(111)-oriented cubic BiK3Te3 surface (P213, No. 198) by r²SCAN+rVV10 => specific surface energy 0.34 J m-2
(11-20)-oriented rhombohedral CsCN surface (R3m, No. 160) by r2SCAN => ionization energy 5.99 eV
(10-10)-oriented hexagonal RuCo surface (P63/mmc, No. 194) by r2SCAN => E_vac − EF 4.68 eV
BaSr2Pb2Sn4 (C2/m), start: HSE06 by G0W0@HSE06 with spin-orbit coupling => classification margin from one-shot GW 0.99 eV, E_inv (G0W0, negative for inverted bands) -1.12 eV, persistent inversion energy in the single-shot GW approximation -0.99 eV
O1-CoO2 (P-3m1) by r²SCAN+U => maximum local magnetic moment 1.04 μB, saturation magnetisation μ_0M_s 0.00 T, energy of the lowest non-ferromagnetic order relative to the ferromagnetic state -18.5 meV per magnetic atom
rhombohedral ordered KCrTe1.75Se0.25 (R3m, No. 160) by r²SCAN+rVV10 => shear modulus 26 GPa, Young's modulus of elasticity 65 GPa
WMn4SiB2 (I4/mcm) by r2SCAN => cell volume per atom 11.3 Å^3/atom
orthorhombic V2CdO6 (Pbcn, No. 60) by G0W0 with the Bethe-Salpeter equation (from r²SCAN) => calculated optical band gap (G0W0-BSE) 3.17 eV, lowest G₀W₀-BSE excitation energy at Q = 0 3.20 eV, calculated excitonic binding energy entering the optical bandgap 0.52 eV